First-principles data

Compound & Case & Functional & Smallest Wiberg bond order among the V–OH bonds & max Wiberg BO for V–hydroxo bonds & Minimum vanadium–water Wiberg bond index & Maximum V–OH₂ Wiberg bond index \\
\hline
aqueous [V(OH)$_2$(H$_2$O)$_4$]⁺ ion & octahedral, triplet & ωB97M-V/SMD//B3LYP-D4 with no outer waters & 0.77 & 0.78 & 0.23 & 0.28 \\